Computed values

Within RPBE on rescaled r2SCAN geometries, a free-standing 1.19 nm thick (101) film of MoSi2 [I4/mmm] (12 atomic layers, both faces Si-terminated and cut 0.99 Å above the next Mo layer, with 7.4 N atoms/nm² adsorbed in an ordered layer on the top face) (remark: this method missed its lab check on elements' work functions; partly reconstructed from the ideal cut) is found to have a work function Φ averaged over both faces of 4.82 eV. An unsupported (001) film with a thickness of 2.95 nm, made of NbAs [I41md] (asymmetric slab of 20 atomic layers, ordered N adlayer (8.3 atoms/nm²) on the Nb-terminated top surface) was studied in RPBE on rescaled r2SCAN geometries (remark: this method missed its lab check on elements' work functions), where its work function Φ averaged over both faces equals 5.69 eV. Within rev-vdW-DF2//r2SCAN+rVV10, initially clean Ru(10-10) after adsorption of 1.1 F atoms per nm² (A = 0.92 nm² per surface cell) (remark: r2SCAN+rVV10 missed its lab check on level shifts; r2SCAN+rVV10's magnetism here may be an artefact) is found to have a work function of 5.31 eV and a work function shift with respect to the unmodified surface of 0.30 eV. Within r2SCAN+rVV10, initially clean Ag(111) after adsorption of 10.4 N atoms per nm² (A = 0.86 nm² per surface cell) (remark: a rebuilt layer, which a real surface needn't reach; this method missed its lab check on level shifts) is found to have a work function of 5.99 eV and a work function shift with respect to the unmodified surface of 1.48 eV. Within RPBE on rescaled r2SCAN geometries, a free-standing 1.94 nm diameter [110] nanowire of NiAl [Pm-3m] (102 atoms per repeat, as Al51Ni51) (remark: this method missed its lab check on elements' work functions) is found to have a work function of 4.32 eV. Within rev-vdW-DF2, θ-CuAl2(101) (Al/Cu termination) with a CH3CH(CH2)CH3 adlayer (lateral cell area: 1.41 nm²) (remark: the surface itself rearranges; at best metastable in rev-vdW-DF2; may be far too high, as forms that rebuild the surface were set aside) is found to have a φ (coverage 6.4 nm⁻²) of 3.77 eV and an average Bader charge per adsorbate at a coverage of 6.4 nm⁻² of -0.69 e. initially clean Ir(100) after adsorption of 3.4 S atoms per nm² (A = 1.18 nm² per surface cell) was studied in RPBE//r2SCAN+rVV10 (remark: r2SCAN+rVV10 missed its lab check on level shifts), where its work function equals 5.06 eV and its work function shift with respect to the unmodified surface equals -0.34 eV. the reconstructed C54 TiSi2(001) slab with 3.8 I per nm² adsorbed (A = 1.57 nm² per surface cell) was studied in rev-vdW-DF2//r2SCAN+rVV10 (remark: a rebuilt layer, which a real surface needn't reach; r2SCAN+rVV10's magnetism here may be an artefact), where its work function equals 5.07 eV and its work function shift with respect to the unmodified surface equals 0.48 eV. initially clean Pd(111) after adsorption of 7.6 F atoms per nm² (A = 0.79 nm² per surface cell) was studied in RPBE//r2SCAN+rVV10 (remark: a rebuilt layer, which a real surface needn't reach; its electronic state is in doubt; r2SCAN+rVV10 missed its lab check on level shifts; r2SCAN+rVV10's magnetism here may be an artefact), where its work function equals 6.30 eV and its work function shift with respect to the unmodified surface equals 1.27 eV. Within PBEsol on rescaled r2SCAN geometries, a free-standing 0.58 nm diameter [001] nanowire of HfSi2 [Cmcm] (6 atoms per repeat, as Hf2Si4) (remark: this method missed its lab check on elements' work functions) is found to have a work function of 4.20 eV. An unsupported (10-10) film with a thickness of 3.11 nm, made of Re [P63/mmc] (26 atomic planes, both surfaces ending in Re 0.80 Å above the adjacent plane as cut) was studied in PBEsol on rescaled r2SCAN geometries (remark: this method missed its lab check on elements' work functions), where its work function equals 4.80 eV. Within DFT (r2SCAN), a free-standing 1.02 nm diameter [100] nanowire of HfN [Fm-3m] (32 atoms per repeat, as Hf16N16) (remark: this method missed its lab check on elements' work functions) is found to have a work function of 2.29 eV. Within r2SCAN+rVV10, initially clean NbN(100) with 7.7 nm⁻² of N replaced, each by 3 F (A = 0.78 nm² per surface cell) (remark: a rebuilt layer, which a real surface needn't reach; r2SCAN+rVV10's magnetism here may be an artefact; the slab may be too thin) is found to have a work function of 5.91 eV and a work function shift with respect to the unmodified surface of 2.73 eV. Within r2SCAN on rescaled PBEsol geometries, an unsupported (10-10) film with a thickness of 1.7 nm, made of Co [P63/mmc] (16 atomic planes, both surfaces ending in Co 0.71 Å above the adjacent plane as cut) (remark: this method missed its lab check on elements' work functions) is found to have a work function of 4.73 eV. A freestanding NW (wire axis ∥ [100], D = 0.57 nm) of OsSi [Pm-3m] (modeled as a periodic Os3Si3 cell of 6 atoms) was studied in DFT (r2SCAN) (remark: this method missed its lab check on elements' work functions; magnetic here, unlike the bulk, perhaps spuriously), where its work function equals 4.40 eV. A freestanding NW (wire axis ∥ [010], D = 1.02 nm) of TiSi [Pnma] (modeled as a periodic Ti10Si10 cell of 20 atoms) was studied in PBEsol on rescaled r2SCAN geometries (remark: this method missed its lab check on elements' work functions), where its work function equals 3.86 eV. an adlayer of acac on Al/Cu-terminated η2-CuAl(001) (axes b < c < a) (1.23 nm² cell, acac: acetylacetonate) was studied in rev-vdW-DF2, where its φ (coverage 0.8 nm⁻²) equals 3.36 eV, its average Bader charge per adsorbate at a coverage of 0.8 nm⁻² equals -1.05 e, its φ (coverage 1.6 nm⁻²) equals 2.94 eV, its average Bader charge per adsorbate at a coverage of 1.6 nm⁻² equals -1.08 e, its φ (coverage 2.4 nm⁻²) equals 2.72 eV and its average Bader charge per adsorbate at a coverage of 2.4 nm⁻² equals -1.11 e. Within RPBE on rescaled r2SCAN geometries, a free-standing 1.14 nm thick (111) film of TaN [Fm-3m] (9 atomic layers, both faces Ta-terminated) (remark: this method missed its lab check on elements' work functions) is found to have a work function of 4.76 eV. the clean ZrN(100) surface after uptake of 9.5 O atoms/nm² (A = 0.84 nm² per surface cell) was studied in r2SCAN+rVV10 (remark: a rebuilt layer, which a real surface needn't reach; the slab may be too thin), where its work function equals 4.81 eV and its work function shift with respect to the unmodified surface equals 2.52 eV. A freestanding NW (wire axis ∥ [0001], D = 1.09 nm) of Cu2Al3 [P-3m1] (modeled as a periodic Al19Cu13 cell of 32 atoms) was studied in DFT (r2SCAN) (remark: this method missed its lab check on elements' work functions), where its work function equals 4.50 eV. initially bare Nb(110), after adsorbing 26.1 H per nm² (0.92 nm² cell) was studied in r2SCAN+rVV10 (remark: this method missed its lab check on level shifts), where its work function equals 4.40 eV and its work function shift with respect to the unmodified surface equals -0.29 eV. initially bare W(100), after adsorbing 20.0 F per nm² (0.80 nm² cell) was studied in r2SCAN+rVV10 (remark: a rebuilt layer, which a real surface needn't reach; r2SCAN+rVV10's magnetism here may be an artefact; this method missed its lab check on level shifts), where its work function equals 5.97 eV and its work function shift with respect to the unmodified surface equals 1.54 eV. An unsupported (110) film with a thickness of 1.69 nm, made of Al2Sc [Fd-3m] (13 atomic layers, symmetric Al termination) was studied in RPBE on rescaled r2SCAN geometries (remark: this method missed its lab check on elements' work functions), where its work function equals 4.25 eV. Within rev-vdW-DF2, phosphorus adatom layer on the RuAl(110) surface exposing both aluminum and ruthenium (lateral cell area: 1.01 nm²) is found to have a φ (coverage 1.0 nm⁻²) of 4.96 eV, an average Bader charge per adsorbate at a coverage of 1.0 nm⁻² of -0.38 e, a φ (coverage 3.9 nm⁻²) of 5.12 eV, an average Bader charge per adsorbate at a coverage of 3.9 nm⁻² of -0.37 e, a φ (coverage 5.9 nm⁻²) of 5.24 eV and an average Bader charge per adsorbate at a coverage of 5.9 nm⁻² of -0.31 e.